When BiIn [F-43m, #216] is calculated with r²SCAN+rVV10, the band center ε_6p − EF of occupied Bi states is -2.54 eV.
We ran DFT (r2SCAN) on C2InZr4 [R-3m, #166] and found that its imaginary part of the dielectric constant due to interband transitions at 3 eV is 15 and its imaginary part of the dielectric constant due to interband transitions at 5 eV is 9.1.